Calculated properties

Compound, System, Theory, "Distance from the Au atom to its nearest neighbour, Ge (charge -1) [Å]"
rhombohedral germanium telluride, point defect Au_{i}, r2SCAN+rVV10, 2.43